Simulation summary

We ran B3LYP-D4/C-PCM on the first intermediate in the aqueous cleavage of the In-As bond of In(OH)2(H2O)-AsH2 (a cluster model of InAs) by water (helped by NH3) (3 further explicit waters, etchant at 1 mol/L, a path on which the metal first binds the new group; at this point: with the bond whole and a new group other than water on the metal) and found that its In-As distance (bond to the leaving group) is 2.590 Å, its In-N distance (new bond) is 2.266 Å and its angle between the new bond and the bond to the leaving group is 116 degrees.

When the first intermediate species in the splitting of the In–As linkage of In(OH)₂(H₂O)–AsH₂ (a molecular cluster model of InAs) by HBr attack in water (3 further explicit waters, etchant at 1 mol/L, its parts already together, a path on which the metal first binds the new group; at this point: with the bond whole and a new group other than water on the metal) is calculated with B3LYP-D4/C-PCM, the In-As distance (bond to the leaving group) is 2.591 Å, the In-Br distance (new bond) is 2.602 Å and the angle between the new bond and the bond to the leaving group is 122 degrees.

When InCl₂(H₂O)–AsH₂ in aqueous solution (starting structure, before any attack on the bond at the dash) is calculated with B3LYP-D4/C-PCM, the In-As distance (bond to the leaving group) is 2.589 Å.

We ran B3LYP-D4/C-PCM on the TS1 structure on the aqueous-phase pathway for In–As scission of In(OH)₂(H₂O)-AsH₂ (a molecular model of InAs) by the HF₂⁻ anion (3 further explicit waters, etchant at 1 mol/L, a path on which the metal first binds the new group; at this point: In-F forms) and found that its In-As distance (bond to the leaving group) is 2.580 Å, its magnitude of the imaginary frequency is 99 cm-1, its In-F distance (forming bond) is 2.687 Å and its angle between the forming bond and the bond to the leaving group is 88 degrees.

We ran B3LYP-D4/C-PCM on the second transition state for In–As bond cleavage in InCl₂(H₂O)-AsH₂ (InAs cluster model) by HF in aqueous solution (3 further explicit waters, etchant at 1 mol/L, a path on which the metal first binds the new group; at this point: H transfer) and found that its In-As distance (bond to the leaving group) is 2.583 Å and its magnitude of the imaginary frequency is 691 cm-1.

We ran B3LYP-D4/C-PCM on the second transition state for In–As bond cleavage in InCl₂(H₂O)-AsH₂ (InAs cluster model) by HCl in aqueous solution (3 further explicit waters, etchant at 1 mol/L, its parts already together, a path on which the metal first binds the new group; at this point: H transfer) and found that its In-As distance (bond to the leaving group) is 2.592 Å and its magnitude of the imaginary frequency is 755 cm-1.